| Compound | Case | Method | Remark | ΔE_ads of the pre-reaction complex (negative when bound) [eV] | Energy of the separated products relative to the separated reactants [eV] | Reaction energy ΔE at the best site sampled, with reactants and products at infinite separation [eV] | Reaction energy ΔE_r before product desorption, referenced to the separated reactants [eV] | Desorption energy of the gas-phase product [eV] |
|---|---|---|---|---|---|---|---|---|
| (101)-oriented alpha-cristobalite SiO2 with a silanol number of 4.9 OH/nm2 (all single silanols) | reaction Sn-O-H* + Sn(NMe2)4 → Sn-O-Sn(NMe2)3* + HNMe2 (next cycle's ligand exchange; following O-H* + SnCl4 → O-SnCl3* + HCl and then O-SnCl3* + H2O → O-SnCl2(OH)* + HCl and then O-SnCl2(OH)* + H2O → O-SnCl(OH)2* + HCl and then O-SnCl(OH)2* + H2O → O-Sn(OH)3* + HCl; the grafted Sn is bonded to one O and one OH of the surface), in-plane supercell area of 1.63 nm² | rev-vdW-DF2//r2SCAN+rVV10 | not checked against measurements; the starting surface has a lower form | -1.87 | -1.21 | -1.53 | -2.50 | 1.30 |